Computed values

Q: What does SCAN give for a sheet of Al3In3Se4S2 (remark: doubtful)?
A: The E_vac − E_VBM is 6.38 eV.

Q: What does DFT (r2SCAN) give for the (010) facet of GeSi2 in Imm2, No. 44 (film thickness: 11.7 Å, termination: H)?
A: The E_vac − E_VBM is 4.68 eV.

Q: What does WC give for a two-dimensional structure of In4AlGa3Se4Te4 (remark: doubtful)?
A: The E_vac − E_VBM is 5.06 eV.

Q: What does PBE0@PBE give for the (100) facet of BAlN2 in Pmn2_1, No. 31 (7.1 Å thick layer)?
A: The E_vac − E_VBM is 6.50 eV.

Experimentally, AlN (P63mc) has an ionisation energy of 9.5 eV (air-exposed epitaxial film, unchanged after sputter and anneal, synchrotron ARUPS).
Task: estimate the PBE+D3(BJ) result for the (10-10) facet of wurtzite AlN (13.5 Å thick layer).
Answer: E_vac − E_VBM 5.70 eV

Q: What does revPBE give for the (11-20) facet of Al4P2AsSb in R3m, No. 160 (4.1 Å thick layer)?
A: The E_vac − E_VBM is 5.38 eV.

Q: What does r2SCAN+rVV10 give for the (11-20) facet of MgZn2Te3 in P3m1, No. 156 (4.4 Å thick layer)?
A: The E_vac − E_VBM is 5.81 eV.

Task: estimate the LAK result for the (010) surface of SiGeO4 in Cmmm (15.5 Å film).
Answer: E_vac − E_VBM 8.07 eV

Task: estimate the PBEsol+D3 result for the (11-20) facet of In3GaN4 in R3m, No. 160 (8.6 Å thick layer).
Answer: E_vac − E_VBM 5.06 eV

Q: What does DFT-PBEsol give for the (010) facet of ZrGeO4 in Cmmm, No. 65 (10.0 Å thick layer)?
A: The E_vac − E_VBM is 6.97 eV.

Q: What does DFT (r2SCAN) give for the (100) surface of Cd4HgTe5 in Imm2 (9.2 Å film)?
A: The E_vac − E_VBM is 5.44 eV.

Experiment gives SnS2 (P-3m1) an ionisation energy of 6.44 eV (single crystal, 300 K, slight surface contamination, possible band bending, XPS).
Task: estimate the B3LYP result for a two-dimensional structure of 2H-SnS2 (1L nanosheet).
Answer: E_vac − E_VBM 7.48 eV

Task: estimate the hybrid DFT (HSE06) result for the (11-20) facet of GaAlN2 in P3m1, No. 156 (9.4 Å thick layer).
Answer: E_vac − E_VBM 6.62 eV

Task: estimate the HSEsol result for the (11-20) surface of CdHgSSe in R3m (4.2 Å film).
Answer: E_vac − E_VBM 6.13 eV

Task: estimate the LAK result for the (11-20) facet of Al2AsP in P3m1, No. 156 (11.9 Å thick layer).
Answer: E_vac − E_VBM 5.83 eV

Task: estimate the hybrid DFT (HSE06) result for the (0001) facet of hexagonal La2O3 in P-3m1, No. 164 (6.2 Å thick layer).
Answer: E_vac − E_VBM 6.48 eV